Computed values

Crystal	Symmetry	System	Method	Remark	Substitution energy [eV]
Ga2Al3P4Sb	Imm2	As substituting for P (site 3 of 4), 1 in 12	r²SCAN	-	0.16
monoclinic TaTe4	C2/c, No. 15	Mg atom occupying a Ta lattice site, 1-in-6 replacement	r²SCAN	doubtful	0.17
Ca4MgAg5	P4/mmm	Sn substituting for Mg, 1 in 4	r²SCAN	doubtful	0.11
cubic Nb3Al2C	P4132, No. 213	As atom occupying an Al lattice site, 1-in-8 replacement	HSE	doubtful: it includes the strain energy of another functional's geometry	0.85
Hf3Au2Al	Fd-3m	Cd substituting for Au, 1 in 8	MACE-MPA-0 (machine-learned potential)	-	1.25
tetragonal Rh4Cu5	I4/mmm, No. 139	Ni atom occupying a Cu lattice site (next to 4 Cu and 8 Rh), 1-in-15 replacement	r²SCAN	-	0.06
RbI3	Pnma	Na substituting for Rb, 1 in 8	HSE	doubtful: it includes the strain energy of another functional's geometry	0.87
Ba5Al6	P-6m2	K substituting for Ba (5-fold site), 1 in 15	rev-vdW-DF2	doubtful: it includes the strain energy of another functional's geometry	1.00
tetragonal Pd4AgZn5	P4/mmm, No. 123	Pt atom occupying an Ag lattice site, 1-in-4 replacement	LDA	doubtful: it includes the strain energy of another functional's geometry	-1.17
tetragonal TaMoN	P4/nmm, No. 129	Cd atom occupying a Ta lattice site, 1-in-8 replacement	r²SCAN	-	3.54
monoclinic Ba3In2Ge4	C2/m, No. 12	Sb atom occupying a Ge lattice site (next to 3 In), 1-in-12 replacement	SevenNet-l3i5 (machine-learned potential)	-	-0.42
Mn2CoGe	F-43m	Mg substituting for Ge, 1 in 8	r²SCAN	-	0.31
monoclinic FePSe	P21/c, No. 14	Si atom occupying a P lattice site, 1-in-12 replacement	WC	doubtful: it includes the strain energy of another functional's geometry	0.81
Ba2LaRuO6	P-1	Ir substituting for Ru, 1 in 4	r2SCAN+rVV10	not the ground state; doubtful: it includes the strain energy of another functional's geometry	1.27
GaS	R-3m	Ge substituting for Ga, 1 in 14	HSE06+D3(BJ)	doubtful: it includes the strain energy of another functional's geometry	2.39
cubic WCr4Ga	F-43m, No. 216	Pb atom occupying a Ga lattice site, 1-in-4 replacement	r²SCAN	-	2.29